Calculated properties

compound & symmetry & case & theory & result \\
\hline
HfZr₃O₈ & Amm2, orthorhombic & N at the O position (site 2 of 6), 12.5% N & HSE06@PBE & computed gap between filled and empty levels 2.136 eV; net spin moment of the cell 1 μB; largest spin moment on one atom 0.265 μB \\
RuCuAl & F-43m & Cd substituting for Al, 1 in 8 & PW91 & computed gap between filled and empty levels 0.000 eV \\
Pb₃Sn₃S₃Te₂Se & Cm, monoclinic & - & PBEsol & computed gap between filled and empty levels 0.061 eV \\
In₃GaP₄ & Cm, monoclinic & neutral Ga-on-P antisite (site 2 of 4), 32-atom cell & PBE & computed gap between filled and empty levels 0.000 eV \\
In₃GaSe₂S₂ & R3m, rhombohedral & As at the Se position (site 1 of 2), 1 in 8 & LDA & computed gap between filled and empty levels 0.000 eV \\
iridium monosilicide & P2₁3, cubic & neutral Si monovacancy, 32-atom cell & LAK & computed gap between filled and empty levels 0.000 eV \\
RuNiSi2 & P21 & neutral Si-on-Ni antisite, 32-atom cell & LDA & computed gap between filled and empty levels 0.000 eV \\
GST-225 & Cm, monoclinic & - & r2SCAN & computed gap between filled and empty levels 0.000 eV \\
Ge₇Si₃ & Cm, monoclinic & neutral Si monovacancy (site 3 of 3), 30-atom cell & LDA & computed gap between filled and empty levels 0.000 eV \\
SnOS & P2₁3, cubic & - & PBE & computed gap between filled and empty levels 0.198 eV \\
YSc₄N₅ & Immm, orthorhombic & - & LDA & computed gap between filled and empty levels 0.000 eV \\
In₂Ga₂AlAs₅ & R3m, rhombohedral & - & PBE & computed gap between filled and empty levels 0.000 eV \\
CdHgSSe & R3m & Au substituting for Cd, 1 in 7 & HSE06+D3(BJ) & computed gap between filled and empty levels 0.000 eV; net spin moment of the cell 3 μB; largest spin moment on one atom 0.293 μB \\
WSTe & P6̄m2, hexagonal & - & vdW-DF-C09 & computed gap between filled and empty levels 0.023 eV \\
ZnFe2O4 & I41/amd & - & PBE & computed gap between filled and empty levels 0.000 eV \\
HfPtSi & Pnma, orthorhombic & neutral Hf monovacancy, 24-atom cell & LAK & computed gap between filled and empty levels 0.000 eV \\